Computed values

[HSE06] C4TiVZr2 (#160), W incorporated on the vanadium sublattice, 1/4 substitution (remark: doubtful: it includes the strain energy of another functional's geometry): ΔE_sub = 0.56 eV
[r2SCAN] Sc8GeAs5 (I-4), Y substituting for Sc (site 2 of 2), 1 in 16: ΔE_sub = 0.04 eV
[HSE06] CoGa4Ru2Sc (#166), Fe incorporated on the Co sublattice, 1/4 substitution: ΔE_sub = 1.23 eV
[PBEsol] IrCo2Ni (P4/mmm), Al substituting for Co, 1 in 16: ΔE_sub = -1.53 eV
[HSE06+D3(BJ)] TaSn3S4Se4 (P2/m), Br substituting for Se (next to 3 Sn), 1 in 8: ΔE_sub = -0.14 eV
[HSE06+D3(BJ)] tetradymite-type Sb2SeTe2, Bi incorporated on the Sb sublattice, 1/14 substitution (remark: doubtful: it includes the strain energy of another functional's geometry): ΔE_sub = -0.33 eV
[SOGGA] Ge8Ni3PdPt4 (#8), Co incorporated on the Ni sublattice (site 3 of 3), 1/6 substitution (remark: doubtful: it includes the strain energy of another functional's geometry): ΔE_sub = -0.06 eV
[AM05] CaF6Ti (#225), Cl incorporated on the F sublattice, 1/24 substitution (remark: doubtful: it includes the strain energy of another functional's geometry): ΔE_sub = 2.51 eV